Simulation summary

Task: estimate the DD-PBE0 on HSE06 geometries result for the Pt_i defect in 4H-carborundum (4H polytype, charge -1, spin 1/2, about C1 symmetry, nucleus: C with 3 Si at 1.79 to 1.91 Å and 1 Pt at 2.02 Å, 2.39 Å from the atom with the most spin).
Answer: carbon-13 contact hyperfine coupling 25.4 MHz, ¹³C anisotropic hyperfine parameter b (A∥ = a + 2b) 8.49 MHz and integrated spin magnetization in the atom's Voronoi volume 0.086 electrons

Q: What does r2SCAN on HSE06 geometries give for vanadium on a lattice site in diamond (carbon) (charge 0, spin 1/2, about D2d symmetry, nucleus: C with 4 C at 1.54 to 1.56 Å, 2.96 Å from the atom with the most spin, mean of 8 alike) (remark: in a test radical the isotropic part was over 25% off the all-electron value)?
A: The carbon-13 contact hyperfine coupling is 0.30 MHz and the ¹³C anisotropic hyperfine parameter b (A∥ = a + 2b) is 0.79 MHz.